Computed values

compound	theory	remark	log₁₀(doping limit/cm⁻³)
BAs with 10^18 beryllium dopant atoms per cubic centimetre, synthesized at 900 °C with the anion share set to 0.7	our DFT code (r2SCAN)	in holes, at the solubility limit	19.52
WS2, doped with 10^15.3 cm⁻³ Nb, grown at 675 °C with anion share 0.6 and 10^−0.5 bar of hydrogen, annealed at 650 °C	VASP (PBEsol with hybrid band edges)	hydrogen from H2 or its compound with the anion, whichever gives it the lower chemical potential; in holes, at the solubility limit	19.31
GaSb, doped with 10^20.38 cm⁻³ Si, grown at 520 °C with anion share 0.5	our DFT code (r2SCAN)	in holes, at the solubility limit	19.87
sodium-doped SnS with a dopant concentration of 10^19.7 cm⁻³, annealed at 350 °C after growth at 500 °C, an anion share of 1 and a hydrogen partial pressure of 10^−4 bar	VASP (PBEsol)	hydrogen from H2 or its compound with the anion, whichever gives it the lower chemical potential; in holes, at the solubility limit	20.48